{"formula": "hydroxylated α-Al2O3(0001), with 15.3 bridging OH per nm²", "case": "reaction O-H* + (O)2Ta(NtBu)(NEt2)* → (O)3Ta(NtBu)* + HNEt2 (later ligand exchange; following O-H* + Ta(NtBu)(NEt2)3 → O-Ta(NtBu)(NEt2)2* + HNEt2 and then O-H* + O-Ta(NtBu)(NEt2)2* → (O)2Ta(NtBu)(NEt2)* + HNEt2; the grafted Ta is bonded to two O and one OH of the surface), 1.37 nm² cell", "xc": "r²SCAN+rVV10", "ZPE correction to the activation barrier [eV]": -0.10, "zero-point vibrational energy correction to the reaction energy with the products separated [eV]": 0.01}
{"formula": "α-cristobalite SiO₂(101) at a hydroxyl coverage of 4.9 nm⁻² (one OH per silanol Si)", "case": "reaction O-Si(SiCl3)Cl2* + H2O2 → O-Si(SiCl3)Cl(OOH)* + HCl (co-reactant's ligand exchange; following O-H* + Si2Cl6 → O-Si(SiCl3)Cl2* + HCl; the grafted Si is bonded to one O of the surface; SiCl3 = trichlorosilyl), 1.63 nm² surface cell", "xc": "r²SCAN+rVV10", "vibrational zero-point contribution to the energy barrier from the adsorbed state [eV]": -0.04, "change in zero-point energy from the separated reactants to the transition state [eV]": 0.03, "change in zero-point energy upon adsorption, before any reaction [eV]": 0.08, "ZPE correction to the reaction energy from separated reactants to separated products [eV]": -0.08}
{"formula": "germanium (100) surface in the 2×1 reconstruction with one hydrogen atom at each end of every dimer", "case": "etch step (*Ge)2(*GeH)GeH + H2O(g) + H2O(g) → (*Ge)2GeH(OH) + *GeH2 + H2O(g) (H2O breaking the Ge-Ge dimer bond, with a second H2O as the proton's relay), 1.28 nm² supercell", "xc": "r²SCAN+rVV10", "zero-point energy term ΔZPE in the reaction barrier from the adsorbed state [eV]": 0.03, "zero-point vibrational energy (ZPVE) correction to the coadsorption energy of the two unreacted molecules [eV]": 0.12}
{"formula": "β-Si₃N₄(0001) with NH₂ and NH coverages of 6.0 and 6.0 nm⁻²", "case": "etch step (*N)2ZrF2 + HF(g) → (*N)ZrF3 + *NH (HF breaking the Zr-N back bond; once the site has reacted with 1 HF; Zr in place of the reacting Si atom; the site also has a dative bond to *NH; the site also has a dative bond to *NH2), 1.50 nm² supercell", "xc": "r²SCAN+rVV10", "remark": "the saddle covers only a later part of the step; the saddle may be that of another motion", "zero-point correction to the activation barrier (from the start of the path) [eV]": -0.02, "ΔE_ZPE of the transition state vs. separated reactants [eV]": 0.09}
{"formula": "2×1-reconstructed Si₀.₅Ge₀.₅(100) surface, one Cl per dimer atom", "case": "etch step (*Ge)(*Si)(*SiCl)GeCl + Cl(g) → (*Ge)(*SiCl)GeCl2 + *Si• (Cl• breaking the Ge-Si back bond, from the Ge side), at a site where one Ge atom starts bonded to Cl at 2.16, Si at 2.41, Si at 2.47, Ge at 2.44 Å, 1.22 nm² cell", "xc": "r²SCAN+rVV10", "remark": "one random arrangement of the alloy; other bonds change too; the saddle may be that of another motion", "zero-point correction to the activation barrier (from an intermediate) [eV]": -0.02}
{"formula": "GaN(10-10), with one F on each top Ga and one H on each top N", "case": "etch step *GaF + HCl(g) → *GaF-Cl + H (on 1 N) (HCl splitting its H-Cl bond), 0.99 nm² cell", "xc": "r²SCAN+rVV10", "zero-point energy term ΔZPE in the reaction barrier from the adsorbed state [eV]": -0.05, "ΔE_ZPE of the transition state vs. separated reactants [eV]": -0.01, "ΔE_ZPE of adsorption into the pre-reaction state [eV]": 0.04, "ZPE correction to the reaction energy (separated reactants → product) [eV]": 0.15}
{"formula": "bare MgO(100)", "case": "ligand transfer O* + GeF4 → O-GeF3* + F*, which hands F to a top Mg atom (originally bonded to 5 O), 1.41 nm² cell", "xc": "r²SCAN+rVV10", "remark": "the saddle may be that of another motion", "difference in zero-point energy between the transition state and the adsorbed state (TS minus adsorbed) [eV]": -0.03, "ZPVE correction to the saddle-point energy relative to isolated reactants [eV]": 0.01}
{"formula": "HfF₄(100)", "case": "ligand transfer F* + SiI4 → I* + SiFI3, which hands I to a top Hf atom (originally bonded to 6 F), surface unit cell of 1.52 nm²", "xc": "r²SCAN+rVV10", "difference in zero-point energy between the transition state and the adsorbed state (TS minus adsorbed) [eV]": 0.00, "ZPVE correction to the saddle-point energy relative to isolated reactants [eV]": 0.01, "ZPE correction to E_ads before reaction [eV]": 0.02}
{"formula": "(110) surface of silicon with every outermost atom terminated by a single hydrogen atom", "case": "etch step Cl2(g) → Cl (on a further Si) + Cl (on the site's own Si and its neighbour Si), with the surface's Si-Si and Si-Si parted (the first reaction of Cl2 near the Si-Si back bond of (*Si)(*SiH)2SiCl), 1.25 nm² supercell", "xc": "r²SCAN+rVV10", "zero-point energy term ΔZPE in the reaction barrier from the adsorbed state [eV]": -0.01, "ΔE_ZPE of the transition state vs. separated reactants [eV]": 0.00, "ΔE_ZPE of adsorption into the pre-reaction state [eV]": 0.01, "ZPE correction to the reaction energy (separated reactants → product) [eV]": 0.04}